RuNbB in Pmma (crystal structure from r²SCAN, cell edges b, c, a in order of increasing length) was studied in PBEsol, where its product ρλ of resistivity and mean free path (constant mean free path, along a) equals 22.6 ×10⁻¹⁶ Ω m², its product ρλ of resistivity and mean free path (constant mean free path, along b) equals 7.85 ×10⁻¹⁶ Ω m², its product ρλ of resistivity and mean free path (constant mean free path, along c) equals 35.0 ×10⁻¹⁶ Ω m² and its product ρλ of resistivity and mean free path (constant mean free path, from the conductivity's mean over directions) equals 15.0 ×10⁻¹⁶ Ω m².
CaBe2Ge2-type Pt2SrAs2 (DFT-r2SCAN optimised crystal structure) was studied in PBEsol, where its product ρλ of resistivity and mean free path (constant mean free path, along a) equals 12.3 ×10⁻¹⁶ Ω m², its product ρλ of resistivity and mean free path (constant mean free path, along c) equals 42.1 ×10⁻¹⁶ Ω m² and its product ρλ of resistivity and mean free path (constant mean free path, from the conductivity's mean over directions) equals 16.1 ×10⁻¹⁶ Ω m².
Ga7Pd3 in Im-3m (DFT-r2SCAN optimised crystal structure) was studied in r2SCAN, where its product ρλ of resistivity and mean free path (constant mean free path) equals 17.5 ×10⁻¹⁶ Ω m².
Sn3Zr5 in P63/mcm (DFT-r2SCAN optimised crystal structure) was studied in LAK, where its product ρλ of resistivity and mean free path (constant mean free path, along a) equals 37.9 ×10⁻¹⁶ Ω m², its product ρλ of resistivity and mean free path (constant mean free path, along c) equals 21.1 ×10⁻¹⁶ Ω m² and its product ρλ of resistivity and mean free path (constant mean free path, from the conductivity's mean over directions) equals 29.9 ×10⁻¹⁶ Ω m².
Ca3Pd2 in R-3 (r2SCAN structure) was studied in r2SCAN, where its product ρλ of resistivity and mean free path (constant mean free path, along a) equals 34.9 ×10⁻¹⁶ Ω m², its product ρλ of resistivity and mean free path (constant mean free path, along c) equals 26.0 ×10⁻¹⁶ Ω m² and its product ρλ of resistivity and mean free path (constant mean free path, from the conductivity's mean over directions) equals 31.4 ×10⁻¹⁶ Ω m².
Pd3B in Pnma (r2SCAN cell and atomic positions, with b > a > c) was studied in HSE06, where its product ρλ of resistivity and mean free path (constant mean free path, along a) equals 18.3 ×10⁻¹⁶ Ω m², its product ρλ of resistivity and mean free path (constant mean free path, along b) equals 11.5 ×10⁻¹⁶ Ω m², its product ρλ of resistivity and mean free path (constant mean free path, along c) equals 11.4 ×10⁻¹⁶ Ω m² and its product ρλ of resistivity and mean free path (constant mean free path, from the conductivity's mean over directions) equals 13.1 ×10⁻¹⁶ Ω m².
Within LAK, stage-1 RbC8 (r2SCAN-relaxed structure, a < b < c) is found to have a product ρλ of resistivity and mean free path (constant mean free path, along a) of 15.9 ×10⁻¹⁶ Ω m², a product ρλ of resistivity and mean free path (constant mean free path, along b) of 15.9 ×10⁻¹⁶ Ω m², a product ρλ of resistivity and mean free path (constant mean free path, along c) of 157 ×10⁻¹⁶ Ω m² and a product ρλ of resistivity and mean free path (constant mean free path, from the conductivity's mean over directions) of 22.7 ×10⁻¹⁶ Ω m².
L12 Rh3Zr in Pm-3m (DFT-r2SCAN optimised crystal structure) was studied in LAK, where its product ρλ of resistivity and mean free path (constant mean free path) equals 7.42 ×10⁻¹⁶ Ω m².
L12 Rh3V was studied in r2SCAN + SOC (remark: not checked against measurements), where its product ρλ of resistivity and mean free path (constant mean free path) equals 9.36 ×10⁻¹⁶ Ω m².
Within LAK, Co4SnSb12 in Im-3 (r2SCAN structure) is found to have a product ρλ of resistivity and mean free path (constant mean free path) of 27.2 ×10⁻¹⁶ Ω m².
Bi8Ni8SI in P4 (DFT-r2SCAN optimised crystal structure) was studied in r2SCAN + SOC, where its product ρλ of resistivity and mean free path (constant mean free path, along a) equals 76.5 ×10⁻¹⁶ Ω m², its product ρλ of resistivity and mean free path (constant mean free path, along c) equals 13.9 ×10⁻¹⁶ Ω m² and its product ρλ of resistivity and mean free path (constant mean free path, from the conductivity's mean over directions) equals 30.6 ×10⁻¹⁶ Ω m².
YPtAs in P63/mmc (r2SCAN structure) was studied in HSE06, where its product ρλ of resistivity and mean free path (constant mean free path, along a) equals 43.8 ×10⁻¹⁶ Ω m², its product ρλ of resistivity and mean free path (constant mean free path, along c) equals 21.7 ×10⁻¹⁶ Ω m² and its product ρλ of resistivity and mean free path (constant mean free path, from the conductivity's mean over directions) equals 32.7 ×10⁻¹⁶ Ω m².
Within LAK, LiCa2Ge3 in Pnnm (r2SCAN structure, axes c < a < b) is found to have a product ρλ of resistivity and mean free path (constant mean free path, along a) of 75.0 ×10⁻¹⁶ Ω m², a product ρλ of resistivity and mean free path (constant mean free path, along b) of 731 ×10⁻¹⁶ Ω m², a product ρλ of resistivity and mean free path (constant mean free path, along c) of 18.0 ×10⁻¹⁶ Ω m² and a product ρλ of resistivity and mean free path (constant mean free path, from the conductivity's mean over directions) of 42.7 ×10⁻¹⁶ Ω m².
β1-Cu3Al in Fm-3m (r2SCAN structure) was studied in PBEsol (remark: the lattice has imaginary phonons at 295 K in one or more functionals), where its product ρλ of resistivity and mean free path (constant mean free path) equals 7.13 ×10⁻¹⁶ Ω m².
Within PBEsol, ReTaSi in P-62m (DFT-r2SCAN optimised crystal structure) is found to have a product ρλ of resistivity and mean free path (constant mean free path, along a) of 20.5 ×10⁻¹⁶ Ω m², a product ρλ of resistivity and mean free path (constant mean free path, along c) of 11.9 ×10⁻¹⁶ Ω m² and a product ρλ of resistivity and mean free path (constant mean free path, from the conductivity's mean over directions) of 16.5 ×10⁻¹⁶ Ω m².
PdSe in P42/m (r2SCAN structure) was studied in LAK (remark: its Fermi surface is small, so slight doping could change this greatly; it has a gap, or nearly one, in some functional, so may be no metal), where its product ρλ of resistivity and mean free path (constant mean free path, along a) equals 1200 ×10⁻¹⁶ Ω m², its product ρλ of resistivity and mean free path (constant mean free path, along c) equals 994 ×10⁻¹⁶ Ω m² and its product ρλ of resistivity and mean free path (constant mean free path, from the conductivity's mean over directions) equals 1120 ×10⁻¹⁶ Ω m².